Task: estimate the MACE-MPA-0 (machine-learned potential) result for In<sub>4</sub>NPSb<sub>2</sub> (No. 160) (pressurized to 1 GPa).
Answer: volume 28 Å³ per atom

Q: What does LDA give for RuCuGa2 (P4/mmm) (at 6 GPa)?
A: The volume is 13 Å³ per atom.

Task: estimate the rev-vdW-DF2 result for ScCl<sub>2</sub> (No. 225).
Answer: volume 21 Å³ per atom

Task: estimate the SevenNet-0 (machine-learned potential) result for V<sub>2</sub>CO (No. 187) (remark: doubtful: it relaxed to a cell whose proportions differ from the given one's by over 8%).
Answer: volume 10 Å³ per atom